Calculated properties

With r2SCAN, we obtain for Sr2PtSn in P21/m, monoclinic an electric field gradient (EFG) V_zz at platinum nuclei of -43.6 ×10²¹ V/m² and an asymmetry parameter of the electric field gradient at Pt of 0.16.
Calculations on Ba4AgIn3 in P4/mmm, tetragonal with r2SCAN yield an electric field gradient (EFG) V_zz at silver nuclei of -2.84 ×10²¹ V/m² and an asymmetry parameter of the electric field gradient at Ag of 0.00.
With r2SCAN, we obtain for VPd4Pt4 in I4/mmm an electric field gradient (EFG) V_zz at platinum nuclei of -8.24 ×10²¹ V/m² and an asymmetry parameter of the electric field gradient at Pt of 0.16.
Calculations on Pd3Ag4Au2 in C2/m, monoclinic with r2SCAN yield an electric field gradient (EFG) V_zz at gold nuclei of -4.40 ×10²¹ V/m², an asymmetry parameter of the electric field gradient at Au of 0.61, a magnitude of the Au quadrupole coupling constant of 58.2 MHz and a maximum gold nuclear quadrupole resonance (NQR) frequency of 30.8 MHz.
Calculations on Sr4AuN in I41/a, tetragonal with r2SCAN yield an electric field gradient (EFG) V_zz at gold nuclei of 8.61 ×10²¹ V/m² and an asymmetry parameter of the electric field gradient at Au of 0.00.
With r2SCAN, we obtain for Y4IrSn3 in Pmm2 an electric field gradient (EFG) V_zz at iridium nuclei of 13.3 ×10²¹ V/m², an asymmetry parameter of the electric field gradient at Ir of 0.36, a magnitude of the Ir quadrupole coupling constant of 263 MHz and a maximum iridium nuclear quadrupole resonance (NQR) frequency of 134 MHz.
Calculations on Mg3Pd2PtZn3 in P-62m, hexagonal with r2SCAN yield an electric field gradient (EFG) V_zz at platinum nuclei of -8.22 ×10²¹ V/m² and an asymmetry parameter of the electric field gradient at Pt of 0.00.
Calculations on Ir2CuSn4 in R-3m with r2SCAN yield an electric field gradient (EFG) V_zz at iridium nuclei of -11.8 ×10²¹ V/m², an asymmetry parameter of the electric field gradient at Ir of 0.00, a magnitude of the Ir quadrupole coupling constant of 233 MHz and a maximum iridium nuclear quadrupole resonance (NQR) frequency of 116 MHz.
With r2SCAN, we obtain for RbBaFeH6 in F-43m an electric field gradient (EFG) V_zz at rubidium nuclei of 0.57 ×10²¹ V/m², an asymmetry parameter of the electric field gradient at Rb of 0.00, a magnitude of the Rb quadrupole coupling constant of 1.84 MHz, a maximum rubidium nuclear quadrupole resonance (NQR) frequency of 0.921 MHz, an electric field gradient (EFG) V_zz at barium nuclei of 2.27 ×10²¹ V/m² and an asymmetry parameter of the electric field gradient at Ba of 0.00.
With r2SCAN, we obtain for CsHgBeF6 in C2 an electric field gradient (EFG) V_zz at mercury nuclei of -10.2 ×10²¹ V/m² and an asymmetry parameter of the electric field gradient at Hg of 0.33.
Calculations on Mg2PtCu in I-4m2, tetragonal with r2SCAN yield an electric field gradient (EFG) V_zz at platinum nuclei of -15.8 ×10²¹ V/m² and an asymmetry parameter of the electric field gradient at Pt of 0.00.
With r2SCAN, we obtain for CaLa2Ni8Pt in R-3m, rhombohedral an electric field gradient (EFG) V_zz at platinum nuclei of -39.6 ×10²¹ V/m² and an asymmetry parameter of the electric field gradient at Pt of 0.00.
Calculations on Zr5Ir2 in C2/c, monoclinic with r2SCAN yield an electric field gradient (EFG) V_zz at iridium nuclei of 24.1 ×10²¹ V/m², an asymmetry parameter of the electric field gradient at Ir of 0.82, a magnitude of the Ir quadrupole coupling constant of 475 MHz and a maximum iridium nuclear quadrupole resonance (NQR) frequency of 263 MHz.
With r2SCAN, we obtain for Ir2HfAl in P4/mmm, tetragonal an electric field gradient (EFG) V_zz at iridium nuclei of 14.2 ×10²¹ V/m², an asymmetry parameter of the electric field gradient at Ir of 0.65, a magnitude of the Ir quadrupole coupling constant of 281 MHz, a maximum iridium nuclear quadrupole resonance (NQR) frequency of 150 MHz and an electric field gradient (EFG) V_zz at hafnium nuclei of -12.0 ×10²¹ V/m².
Calculations on HgSbI3 in R-3, rhombohedral with r2SCAN+rVV10 yield an electric field gradient (EFG) V_zz at mercury nuclei of -2.59 ×10²¹ V/m², an asymmetry parameter of the electric field gradient at Hg of 0.00, a magnitude of the Hg quadrupole coupling constant of 24.3 MHz and a maximum mercury nuclear quadrupole resonance (NQR) frequency of 12.1 MHz.
Calculations on Zr5PtGa2 in I4/mcm, tetragonal with r2SCAN yield an electric field gradient (EFG) V_zz at platinum nuclei of 3.83 ×10²¹ V/m² and an asymmetry parameter of the electric field gradient at Pt of 0.00.
Calculations on Pt2IrTe6 in C2/m, monoclinic with r2SCAN+rVV10 yield an electric field gradient (EFG) V_zz at platinum nuclei of 8.49 ×10²¹ V/m², an asymmetry parameter of the electric field gradient at Pt of 0.12, an electric field gradient (EFG) V_zz at iridium nuclei of 11.8 ×10²¹ V/m², an asymmetry parameter of the electric field gradient at Ir of 0.07, a magnitude of the Ir quadrupole coupling constant of 233 MHz and a maximum iridium nuclear quadrupole resonance (NQR) frequency of 117 MHz.
Calculations on Sr3Ga2 in I4/mmm with r2SCAN+rVV10 yield an electric field gradient (EFG) V_zz at gallium nuclei of -1.66 ×10²¹ V/m², an asymmetry parameter of the electric field gradient at Ga of 0.04, a magnitude of the Ga quadrupole coupling constant of 6.86 MHz and a maximum gallium nuclear quadrupole resonance (NQR) frequency of 3.43 MHz.
With r2SCAN, we obtain for PtAuZn6 in R-3m, rhombohedral an electric field gradient (EFG) V_zz at gold nuclei of 0.82 ×10²¹ V/m², an asymmetry parameter of the electric field gradient at Au of 0.00, a magnitude of the Au quadrupole coupling constant of 10.8 MHz and a maximum gold nuclear quadrupole resonance (NQR) frequency of 5.40 MHz.
With r2SCAN, we obtain for La8CuAu2 in C2/m, monoclinic an electric field gradient (EFG) V_zz at gold nuclei of 21.3 ×10²¹ V/m² and an asymmetry parameter of the electric field gradient at Au of 0.34.
With r2SCAN, we obtain for Sc4IrCl4 in C2/c, monoclinic an electric field gradient (EFG) V_zz at iridium nuclei of 23.2 ×10²¹ V/m², an asymmetry parameter of the electric field gradient at Ir of 0.03, a magnitude of the Ir quadrupole coupling constant of 458 MHz and a maximum iridium nuclear quadrupole resonance (NQR) frequency of 229 MHz.
Calculations on Cu2ZnIrO6 in P1, triclinic with r2SCAN+U yield an electric field gradient (EFG) V_zz at iridium nuclei of -6.63 ×10²¹ V/m² and an asymmetry parameter of the electric field gradient at Ir of 0.52.
Calculations on RhIrPd in P-3m1, trigonal with r2SCAN yield an electric field gradient (EFG) V_zz at rhodium nuclei of -0.05 ×10²¹ V/m², an electric field gradient (EFG) V_zz at iridium nuclei of 1.45 ×10²¹ V/m², an asymmetry parameter of the electric field gradient at Ir of 0.00, a magnitude of the Ir quadrupole coupling constant of 28.7 MHz and a maximum iridium nuclear quadrupole resonance (NQR) frequency of 14.3 MHz.
Calculations on MgIrP in P21/c, monoclinic with r2SCAN yield an electric field gradient (EFG) V_zz at iridium nuclei of 5.95 ×10²¹ V/m² and an asymmetry parameter of the electric field gradient at Ir of 0.88.